Computed values

[PBE] NNbTa (100) [No. 129], 4.7 Å thick film: density of electronic states g(E) within roughly 0.2 eV on either side of the Fermi level = 0.784 states/eV per atom
[PW91] Au5CuSn6 [P-3m1], neutral Au vacancy (site 3 of 3), 36-atom cell, from the pure elements (remark: doubtful: it includes the strain energy of another functional's geometry): formation enthalpy = 0.21 eV
[PBE] CuZnH3 [Pm-3m]: density of electronic states g(E) within roughly 0.4 eV on either side of the Fermi level = 0.217 states/eV per atom, elastic stiffness c11 = 59.20 GPa, elastic stiffness c12 = 76.05 GPa, elastic stiffness c44 = -41.30 GPa
[PBE] CNb, thin (001)-oriented layer, ca. 9 Å thick: workfunction = 3.68 eV
[r²SCAN] ordered GaSb₀.₂₅As₀.₇₅ [No. 215] (remark: doubtful: it includes the strain energy of another functional's geometry): formation enthalpy = -0.37 eV atom⁻¹
[LAK] CdF₂, neutral V_Cd defect in a sheet, periodic cell with 36 atoms: total spin moment per cell = 2 Bohr magnetons, maximum local spin moment = 0.163 Bohr magnetons
[r²SCAN] PRu₂ (111) [No. 225], 12.7 Å thick film: ⟨d_NN⟩ = 2.372 Å, height difference between the highest and lowest nuclei in the film = 10.95 Å, smallest interatomic separation = 2.369 Å
[PBE] ordered In₀.₇₅Ga₀.₂₅N (010) [No. 8], 3.5 Å thick film: ⟨d_NN⟩ = 1.964 Å, height difference between the highest and lowest nuclei in the film = 2.764 Å, smallest interatomic separation = 1.850 Å